Simulation summary

PBEsol predicts that interstitial B atom at a basal edge dislocation with b = 1/3⟨11-20⟩ in hexagonal Ru in P63/mmc (Burgers vector 1/3⟨11-20⟩, line along ⟨1-100⟩, glide plane (0001), one defect per 9.3 Å of line) has a B nearest-neighbour distance at the dislocation core of 2.1 Å, a Loewdin partial charge of the boron atom at the dislocation core of -0.77 e, a distance from the dislocation core center to the most stable site of 2.5 Å and a ΔV/V (Voronoi) of its most favorable site in the clean core of 8.5 %.
r2SCAN gives B dopant on the C lattice site at the Shockley partial with 90° between its line and Burgers vector in cubic C in Fd-3m (Burgers vector 1/6⟨112⟩, line along ⟨110⟩, glide plane (111), core structure: glide set, with the double-period reconstruction, one defect per 10.1 Å of line) a d_NN(B) at the dislocation core, q = -1 of 1.59 Å, a Loewdin partial charge of the boron atom at the dislocation core, for overall defect charge -1 of -0.02 e, a distance of the lowest-energy site from the dislocation core centre, charge state -1 of 2.5 Å and a ΔV/V (Voronoi) of its most favorable site in the clean core (q = -1) of 11.8 %.
r2SCAN predicts that B on Si's site at the perfect 60° dislocation in Si in Fd-3m (Burgers vector 1/2⟨110⟩, line along ⟨110⟩, glide plane (111), core structure: glide set, with a 5/7 ring and its core atoms paired along the line, one defect per 15.4 Å of line) has a nearest-neighbour distance of B in the bulk, charge state -1 of 2.08 Å and a Lowdin charge of B, bulk defect in charge state -1 of -0.76 e.
PBEsol predicts that interstitial B at the ⟨100⟩ edge dislocation in W in Im-3m (Burgers vector ⟨100⟩, line along ⟨011⟩, glide plane (011), one defect per 8.9 Å of line) has a B nearest-neighbour distance at the dislocation core of 2.31 Å, a Loewdin partial charge of the boron atom at the dislocation core of -0.88 e, a distance from the dislocation core center to the most stable site of 1.0 Å and a ΔV/V (Voronoi) of its most favorable site in the clean core of 12.7 %.
r2SCAN gives substitutional B on the C sublattice at an anti-phase boundary on (110) in cubic SiC in F-43m (after sliding sideways from the ideal structure, charge -1) a d_min(B–X) at the site nearest the fault plane, X = any neighboring atom of 1.676 Å and a nearest-neighbor distance of B far from the fault of 1.905 Å.